Calculations on Al3As2Sb [P3m1] with PET-MAD-S 1.6 (machine-learned potential) yield a bulk modulus of 62 GPa.
Calculations on AlZnAu2In [P3m1, trigonal] with SevenNet-0 (machine-learned potential) yield a bulk modulus of 85 GPa.
With PET-OMat-S (machine-learned potential), we obtain for Fe2Rh4SnPb [Cmmm] a bulk modulus of 152 GPa.
With EAM (force field), we obtain for Ag4Au [I4/m, tetragonal] a bulk modulus of 105 GPa.
Calculations on Ca2STe [R-3m] with PBEsol yield a bulk modulus of 49 GPa.
With PET-OMAD-S (machine-learned potential), we obtain for CaSr5As4P2 [Amm2, orthorhombic] a bulk modulus of 44 GPa.
Calculations on TaWAu8 [Cmmm] with PET-OMAD-S (machine-learned potential) yield a bulk modulus of 183 GPa.
With HSE06, we obtain for Ti3ReAu2 [P4/mmm] a bulk modulus of 155 GPa.
With SevenNet-0 (machine-learned potential), we obtain for chalcopyrite ZnSiN2 a bulk modulus of 196 GPa.
Calculations on SrSe3 [P-421m, tetragonal] with PET-OMat-S (machine-learned potential) yield a bulk modulus of 33 GPa.
With HSE06+D3(BJ), we obtain for ThMgI4Br2 [C2/m, monoclinic] a bulk modulus of 14 GPa.
With PET-OMAD-S (machine-learned potential), we obtain for Ti2N2S [P-3m1, trigonal] a bulk modulus of 177 GPa.
With r2SCAN+D3(BJ), we obtain for Ga3InTe4I4 [P1, triclinic] a bulk modulus of 14 GPa.
Calculations on GaB2N2P [I-4m2, tetragonal] with PET-OMat-S (machine-learned potential) yield a bulk modulus of 192 GPa.
With PET-OMAD-S (machine-learned potential), we obtain for AlIn3Cd2O8 [R-3m, rhombohedral] a bulk modulus of 142 GPa.
Calculations on Bi3AuIn2 [Cm, monoclinic] with r2SCAN yield a bulk modulus of 51 GPa.
With PET-OMat-S (machine-learned potential), we obtain for InCu2Pd3 [P-6m2, hexagonal] a bulk modulus of 123 GPa.
Calculations on Ba2ZrPdO6 [Fm-3m] with HSE06 yield a bulk modulus of 170 GPa.
Calculations on In4C2SSe [I-4, tetragonal] with r2SCAN yield a bulk modulus of 83 GPa.
Calculations on CdAg2SiSe4 [I-42m, tetragonal] with LDA yield a bulk modulus of 66 GPa.
Calculations on NiYB2 [Amm2, orthorhombic] with HSE06 yield a bulk modulus of 135 GPa.
With SevenNet-0+D3(BJ) (machine-learned potential), we obtain for GaRbSbH [P3m1, trigonal] a bulk modulus of 27 GPa.
Calculations on Al2CuTi [P4/mmm, tetragonal] with r2SCAN yield a bulk modulus of 127 GPa.
Calculations on BaZnAuGa2 [Imm2] with PET-OMat-S (machine-learned potential) yield a bulk modulus of 51 GPa.